First-principles data

Formula & Case & Functional & Axial stress at an applied strain of 18% [GPa] & Axial stress at an applied strain of 21% [GPa] & Axial stress at an applied strain of 24% [GPa] & Axial stress at an applied strain of 24.75% [GPa] & Axial stress at an applied strain of 25.5% [GPa] & Axial stress at an applied strain of 27% [GPa] \\
\hline
defect-free single crystal of face-centered cubic Cu & 0 K tensile loading normal to (22$\bar{1}$), laterally clamped and unsheared, slip excluded by the minimal cell, tension-positive convention & RPBE & 16.9 & 17.3 & 17.5 & 17.5 & 17.5 & 17.4 \\